| Formula | Space group | Case | Theory | Remark | Result |
|---|---|---|---|---|---|
| intermediate of the gas-phase silylation Pt(CH3)2(cod) + Si2H6 → Pt(SiH3)(CH3)(cod) + SiH3CH3 | - | singlet, whose only reacting bonds are the old Pt-C and the new Pt-Si; cod: 1,5-cyclooctadiene | ωB97X-D3(BJ) | - | Pt-C distance (bond that the reaction breaks) 2.18 Å; Pt-C Mayer bond order (bond that the reaction breaks) 0.81; Si-Si distance (bond that the reaction breaks) 3.04 Å; Si-Si Mayer bond order (bond that the reaction breaks) 0.13; Pt-Si distance (bond that the reaction forms) 2.39 Å; Pt-Si Mayer bond order (bond that the reaction forms) 0.80 |
| adlayer of dmbd on Ru(10-11) | - | 1.59 nm² cell, dmbd: 2,3-dimethylbutadiene | RPBE//rev-vdW-DF2 | not checked against measurements | mean adsorption energy per adsorbate (negative if bound) (0.6 per nm²) -1.06 eV; mean adsorption energy per adsorbate (negative if bound) (1.3 per nm²) -0.78 eV; mean adsorption energy per adsorbate (negative if bound) (1.9 per nm²) -0.78 eV; mean adsorption energy per adsorbate (negative if bound) (2.5 per nm²) -0.64 eV; mean adsorption energy per adsorbate (negative if bound) (3.2 per nm²) 0.03 eV; mean adsorption energy per adsorbate (negative if bound) (3.8 per nm²) 0.51 eV |
| dissociation of adsorbed NiI$_{2}$ into adsorbed NiI and I on the Al/Ni-terminated NiAl(110) surface | - | - | harmonic transition-state theory on r2SCAN+rVV10//rev-vdW-DF2 | the same calculation in rev-vdW-DF2 missed its lab check on barriers | log10 of the forward rate constant in s⁻¹ (200 °C) 8.0; log10 of the forward rate constant in s⁻¹ (300 °C) 8.8; log10 of the forward rate constant in s⁻¹ (400 °C) 9.4; log10 of the backward rate constant in s⁻¹ (300 °C, per site at unit coverages) 10.7 |
| α-quartz SiO$_{2}$ | P3$_{2}$21 | H$_{i}$, in the lowest form on its migration path | PBEsol | a rival form or path lies close; not checked against measurements | lowest principal value of the elastic dipole (positive if it expands the crystal) (charge -1, Fermi level at the valence band top) -3.4 eV; middle principal value of the elastic dipole (positive if it expands the crystal) (charge -1, Fermi level at the valence band top) 5.9 eV; highest principal value of the elastic dipole (positive if it expands the crystal) (charge -1, Fermi level at the valence band top) 7.6 eV |
| e + GaF$_{2}$Br → F + GaFBr+ + 2e (dissociative ionization, gas phase) | - | - | CCSD(T)//ωB97X-D3(BJ) | not checked against measurements | thermochemical threshold energy at 0 K 13.64 eV |
| TiCl$_{4}$ on hydroxylated m-HfO$_{2}$($\bar{1}$11) (2.3 terminal OH, 2.3 bridging OH, 2.3 H$_{2}$O per nm²) | - | coverage 0.76 per nm², intact | r2SCAN+rVV10 | partly dissociated, with a bond stretched by over 18%; a bond of the surface opens | deformation energy of the surface 3.74 eV; deformation energy of the adsorbate 2.76 eV; interaction energy of the deformed adsorbate and surface -8.77 eV; nonlocal dispersion term of the adsorption energy -0.48 eV; zero-point energy change on adsorption 0.03 eV; highest harmonic wavenumber of the adsorbate 922 cm-1 |
| aqueous cleavage of the Si-O bond of SiF2-O in the ring SiF2O(SiH2O)3 (a cluster model of SiO2) by water | - | 3 further explicit waters, in pure water, associative path | LC-ωPBE-D3(BJ)/SMD//B3LYP-D4 | this method missed its lab check | Gibbs energy of the product complex relative to the separated reactants (25 °C) 23.1 kJ/mol |
| e + COF$_{2}$ → F + FCO+ + 2e (dissociative ionization, gas phase) | - | - | PBE0-D3(BJ)//ωB97X-D3(BJ) | not checked against measurements | thermochemical threshold energy at 0 K 14.62 eV |